First-principles data

GeCu3O4 [Pc, no. 7], constrained to the SnCu3O4 lattice | PBEsol | density of states N(E) averaged over approximately EF ± 0.4 eV: 0.501 states/eV per atom | spin polarisation of the electronic states near the Fermi level: -26.81 % | largest single-site spin moment (m_max): 0.276 μ_B